Computed values

When Ti2WSi2Ge4 (C2) (+2.4% uniaxial strain along [010], other dimensions held) is calculated with PBEsol, the electronic density of states near the Fermi level (within about 0.2 eV) is 0.313 states/eV per atom, the E_strain is 7.514 meV/atom and the uniaxial stress (tension positive) is 6.725 GPa.
When WMo (R-3m) is calculated with PBE, the electronic density of states near the Fermi level (within about 0.2 eV) is 0.757 states/eV per atom and the avg. Fermi velocity vF is 6.809 10⁵ m/s.